PBEsol run on Ti2NbO2N3 [Cmcm] finished: net magnetization = 0.00 μB/atom